Calculated properties

1. CaMg4Sc (space group No. 160), in the CaMg4Nd lattice: r²SCAN average DOS within approximately ±0.4 eV of the Fermi level 0.848 states/eV per atom
2. TaMo2ReS8 (space group No. 10): LDA (VWN) average DOS within approximately ±0.4 eV of the Fermi level 0.583 states/eV per atom
3. NbIrGe (space group No. 62), (001) biaxial strain, ε = -0.75%: GGA-PBE average DOS within approximately ±0.4 eV of the Fermi level 0.481 states/eV per atom, strain energy 2.160 meV atom⁻¹, direction-averaged in-plane stress σip (positive for tension) -2.753 GPa
4. Ag2V3S6Te (space group No. 189): GGA-PBEsol average DOS within approximately ±0.4 eV of the Fermi level 0.432 states/eV per atom